{"compound": "ZnN2O2F4", "space_group": "P21/c", "system": "(10-1) surface", "method": "r2SCAN+rVV10", "surface formation energy [J/m²]": 0.34}